First-principles data

slab model of the monoclinic ZrO$_{2}$ (001) surface (P21/c, free-standing, 6 cation layers), 2×1 surface cell, unpassivated surfaces, 2 Lu_Zr and 1 V_O per 54 Å² supercell, dopants in the central layers of the slab
functional: one-shot HSE06 on r²SCAN+rVV10 orbitals and geometries
remark: not checked against measurements; the doped film is only metastable
Lu doping energy relative to bixbyite Lu$_{2}$O$_{3}$ as reactant and monoclinic ZrO$_{2}$ as product: 0.572 eV per Lu